Simulation summary

| crystal | system | theory | remark | peak cross-section of the O K-edge absorption (1st of 3 peaks) [Mb] | peak cross-section of the O K-edge absorption (2nd of 3 peaks) [Mb] | peak cross-section of the O K-edge absorption (3rd of 3 peaks) [Mb] |
|---|---|---|---|---|---|---|
| amorphous InGaZnO4 quenched at 3 K/ps | O atom (neighbours Ga at 1.96 Å (which has 5 O), In at 2.16 Å (6 O), In at 2.21 Å (6 O), In at 2.26 Å (5 O)), defect-free, melt-quenched sample 6, broadened by 1 eV, energy scale aligned to the experimental peak of ZnO | r²SCAN with half a core hole | not checked against measurements; a learned potential made the glass | 1.32 | 0.94 | 0.77 |